{"compound": "bare Cu(111) surface", "system": "reaction [C6H6N]* + Si(NCO)4 → NCO* + [C6H6N]Si(NCO)3 at a full inhibitor layer of aniline (bound by aniline → C6H6N* + ½ H2; 5.4 per nm²), 1.48 nm² cell, gas at 10 Pa", "method": "transition-state theory on rev-vdW-DF2//r²SCAN+rVV10", "remark": "not checked against measurements; a higher saddle may lie on the way; a surface atom is drawn up, over an unknown barrier; an unconfirmed saddle; with estimated vibrations", "Arrhenius activation energy for reaction from the adsorbed state (250 °C) [eV]": 1.91, "decadic logarithm of the rate coefficient in s⁻¹ for reaction out of the adsorbed state at 250 °C": -6.6, "log10 of the rate constant of the reverse reaction in s⁻¹ at 250 °C": 4.2, "log10 of the fraction of impinging molecules that react at 250 °C": -21.8}
{"compound": "α-cristobalite SiO2(101) with 4.9 NH2 per nm²", "system": "reaction N-H* + Ru(tmm)(CO)3 → N-Ru(CO)3(tmm·H)* (Ru(tmm)(CO)3 = tricarbonyl(trimethylenemethane)ruthenium), 1.63 nm² cell", "method": "HSE06-D3(BJ)//r²SCAN+rVV10", "remark": "r2SCAN+rVV10 missed its lab check on barriers; a lower path may exist; the slab has a lower form; the surface is metastable, as it has a lower form", "reaction barrier from the adsorbed state [eV]": 1.21, "ΔE‡ relative to the separated reactants [eV]": 0.60}
{"compound": "clean (100) surface of TiN", "system": "tricarbonyl(trimethylenemethane)ruthenium adsorbed on a full inhibitor layer of pinacolborane (bound by HBpin → HBpin*; 2.2 per nm²), less one molecule per cell,, 1.78 nm² cell", "method": "transition-state theory on r²SCAN+rVV10", "remark": "not checked against measurements; its electronic state is in doubt; the inhibitors move aside, over an unknown barrier; with estimated vibrations", "Arrhenius activation energy for molecular desorption (250 °C) [eV]": 1.20, "log10(A_des / s⁻¹) for molecular desorption at 250 °C": 19.3, "decadic logarithm of the molecular desorption rate constant in s⁻¹ at 150 °C": 5.0, "decadic logarithm of the molecular desorption rate constant in s⁻¹ at 250 °C": 7.8, "decadic logarithm of the molecular desorption rate constant in s⁻¹ at 350 °C": 9.6}
{"compound": "aminated m-HfO₂(001) with 3.8 bridging NH₂/nm² and 3.8 bridging OH/nm²", "system": "reaction [C6H6N]* + HfCl4 → Cl* + [C6H6N]HfCl3 at a full inhibitor layer of aniline (bound by aniline + NH2* → C6H6N* + NH3; 3.8 per nm²), 1.06 nm² cell, gas at 10 Pa", "method": "transition-state theory on rev-vdW-DF2//r²SCAN+rVV10", "remark": "not checked against measurements; in the adsorbed product the ligand only bridges to the surface; no saddle was found; the products lie above the transition state; the slab has a lower form; with estimated vibrations", "log10(r_net / s⁻¹) per site at 150 °C, competing reactions neglected": -6.8, "log10(r_net / s⁻¹) per site at 250 °C, competing reactions neglected": -4.5, "log10(r_net / s⁻¹) per site at 350 °C, competing reactions neglected": -2.9}
{"compound": "uncovered cubic TaN(100) in a distorted form", "system": "reaction Ru(chd)(CO)3 → RuC9H8O3* (in which its C bonds to the surface's N; Ru(chd)(CO)3 = tricarbonyl(1,3-cyclohexadiene)ruthenium), 1.54 nm² cell", "method": "r²SCAN+rVV10", "remark": "not checked against measurements; a structure isn't fully relaxed; the ideal slab's distortion is peculiar to this cell", "final-state energy with products adsorbed, relative to reactants at infinite separation [eV]": -2.90}
{"compound": "native oxide of molybdenum, modeled as amorphous MoO₃ with 4.1 OH per nm²", "system": "reaction MoCl5 → MoCl4* + Cl* at a full inhibitor layer of bis(dimethylamino)dimethylsilane (bound by SiMe2(NMe2)2 + H* → SiC4H12N* + C2H7N; 2.0 per nm²), less one molecule per cell,, 1.46 nm² cell, gas at 10 Pa", "method": "transition-state theory on rev-vdW-DF2//r²SCAN+rVV10", "remark": "not checked against measurements; one patch of a glass that a learned potential made; the reference layer relaxed to a lower form; the top may be a constrained point on the way into the layer; with estimated vibrations", "decadic logarithm of the rate coefficient in s⁻¹ for reaction out of the adsorbed state at 400 °C": 6.7}
{"compound": "bare Mo(110) surface", "system": "MoO2Cl2 adsorbed on a full inhibitor layer of phenylphosphonic acid (bound by PhPO3H2 → PC6H6O3* + ½ H2; 2.0 per nm²), 1.54 nm² cell", "method": "transition-state theory on rev-vdW-DF2//r²SCAN+rVV10", "remark": "not checked against measurements; with estimated vibrations", "Arrhenius activation energy for molecular desorption (400 °C) [eV]": 1.95, "decadic logarithm of the molecular desorption rate constant in s⁻¹ at 250 °C": -0.6, "decadic logarithm of the molecular desorption rate constant in s⁻¹ at 400 °C": 3.6, "decadic logarithm of the molecular desorption rate constant in s⁻¹ at 550 °C": 6.2}
{"compound": "bare TiC(100)", "system": "reaction [C4H9S]* + Hf(NMe2)4 → NMe2* + [C4H9S]Hf(NMe2)3 (Hf(NMe2)4 = tetrakis(dimethylamido)hafnium) at a full inhibitor layer of butanethiol (bound by BuSH → C4H9S* + H*; 2.5 per nm²), less one molecule per cell,, 1.21 nm² cell", "method": "rev-vdW-DF2//r²SCAN+rVV10", "remark": "not checked against measurements; crowded by its periodic images; from a constrained structure, not a true saddle", "reaction barrier from the adsorbed state [eV]": 1.42}
{"compound": "bare W(110)", "system": "HfCl4 adsorbed on a full inhibitor layer of CF3C2H4SH (bound by CF3C2H4SH → C3H4SF3* + ½ H2; 6.1 per nm²), 1.48 nm² cell, gas at 10 Pa", "method": "transition-state theory on rev-vdW-DF2//r²SCAN+rVV10", "remark": "not checked against measurements; with estimated vibrations", "log10(equilibrium coverage) of the molecularly adsorbed species at 250 °C, as a fraction of sites and with reactions neglected": -10.9}
{"compound": "amorphous Si3N4 with 4.3 NH2 and 4.3 NH per nm², carrying the product of CoCp(CO)2 → Co(C5H5)(CO)* + CO", "system": "reaction Co(C5H5)(CO)* + H2 → CoH(C5H5)(CO)* + H* (with that H on an atom that held the fragment), 1.16 nm² cell, gas at 10 Pa", "method": "transition-state theory on optB88-vdW//r²SCAN+rVV10", "remark": "not checked against measurements; a spin crossing wasn't calculated; from a constrained structure, not a true saddle; its edge-sharing tetrahedra may be unusually reactive; its electronic state is in doubt; one patch of a glass that a learned potential made; the precursor's own reaction is doubtful; the slab has a lower form; with estimated vibrations", "decadic logarithm of the rate coefficient in s⁻¹ for reaction out of the adsorbed state at 250 °C": 4.2}
{"compound": "bare Ru(0001) surface", "system": "reaction [C4H7O]* + MoO2Cl2 → Cl* + [C4H7O]MoO2Cl* at a full inhibitor layer of butanal (bound by butanal → C4H7O* + ½ H2; 3.8 per nm²), 1.57 nm² cell, gas at 10 Pa", "method": "transition-state theory on optB88-vdW//r²SCAN+rVV10", "remark": "not checked against measurements; from a constrained structure, not a true saddle; the product can fall back, so it assumes a further step that takes 1 s; with estimated vibrations", "log10(r_net / s⁻¹) per site at 250 °C, competing reactions neglected": 3.7, "log10(r_net / s⁻¹) per site at 400 °C, competing reactions neglected": 0.2, "log10(r_net / s⁻¹) per site at 550 °C, competing reactions neglected": -2.3}
{"compound": "OH-terminated disordered RuO₂ layer on Ru(0001) at 3.8 OH/nm², modelling native ruthenium oxide", "system": "tricarbonyl(trimethylenemethane)ruthenium adsorbed on a full inhibitor layer of 3-hexyne (bound by hexyne → C6H10*; 0.6 per nm²), 1.57 nm² cell", "method": "r²SCAN+rVV10", "remark": "one patch of a glass that a learned potential made", "minimum interatomic distance between O of the adsorbed molecule and H of the substrate surface [Å]": 2.08, "vertical distance of the precursor's Ru above the undisturbed layer's highest heavy atom [Å]": -0.2, "adsorbate net charge from Bader analysis [e]": 0.02}